1. Si [Fd-3m], Ni on Si's site at the 90° Shockley partial, Burgers vector 1/6⟨112⟩, line along ⟨110⟩, glide plane (111), core structure: glide set, with the double-period reconstruction, one defect per 15.4 Å of line: dielectric-dependent r2SCAN hybrid on r2SCAN geometries (remark: the same calculation in r2SCAN missed its lab check) binding energy to the dislocation (positive = attractive) for a mid-gap Fermi level, charge state 0 at the core and -1 in the bulk 1.15 eV